Calculated properties

β-Ga2O3 (C2/m), C on O's site, charge -1, at a 3-fold site of O, Cs symmetry by HSE06 at r²SCAN's lattice -> ⟨d(C–Ga)⟩ over 3 Ga neighbors of the defect C 1.879 Å